formula; symmetry; case; functional; result
Zr3Y2Si4; #92; -; r2SCAN+rVV10; "density 5.19 g/cm³; energy relative to the most stable decomposition products -25 meV per atom; atomisation energy per atom 6.06 eV atom⁻¹; N(E_F) 0.64 per eV per atom"
RuScGe; #189; -; r²SCAN; "density 7.51 g/cm³; energy relative to the most stable decomposition products -119 meV per atom; atomisation energy per atom 5.58 eV atom⁻¹; N(E_F) 0.28 per eV per atom"
PbTe2; #164; -; vdW-DF3-opt2; "density 7.74 g/cm³; energy relative to the most stable decomposition products 183 meV per atom; N(E_F) 0.75 per eV per atom"
Au4Sr3Ge4; #71; -; r²SCAN; "density 8.60 g/cm³; energy relative to the most stable decomposition products -4 meV per atom; atomisation energy per atom 3.79 eV atom⁻¹; N(E_F) 0.44 per eV per atom"
MnCu4Te4; #164; -; r²SCAN; "density 6.59 g/cm³; energy relative to the most stable decomposition products 60 meV per atom; atomisation energy per atom 3.24 eV atom⁻¹; N(E_F) 0.38 per eV per atom"
Pd3NdS4; #223; -; r²SCAN; "density 6.43 g/cm³; energy relative to the most stable decomposition products -25 meV per atom; N(E_F) 0.43 per eV per atom"
Bi2Pd2Li; #71; -; r²SCAN; "density 10.59 g/cm³; energy relative to the most stable decomposition products 44 meV per atom; atomisation energy per atom 3.22 eV atom⁻¹; N(E_F) 0.31 per eV per atom"
Y5SiTe5; C2/m; -; r2SCAN+rVV10; "density 5.48 g/cm³; energy relative to the most stable decomposition products 0 meV per atom; atomisation energy per atom 5.11 eV atom⁻¹; N(E_F) 0.22 per eV per atom"
Ca16ScSn14O48N; #2; spin polarization neglected; r2SCANh; density 5.24 g/cm³
WTe3O12; P-1; -; r²SCAN; "density 6.72 g/cm³; energy relative to the most stable decomposition products 11 meV per atom; atomisation energy per atom 4.32 eV atom⁻¹"
BaZn(CO3)2; R-3; -; r2SCAN+rVV10; "density 4.40 g/cm³; energy relative to the most stable decomposition products 28 meV per atom; atomisation energy per atom 5.67 eV atom⁻¹"
MoMg3O6; #148; -; r2SCAN+U; "density 4.06 g/cm³; energy relative to the most stable decomposition products 58 meV per atom"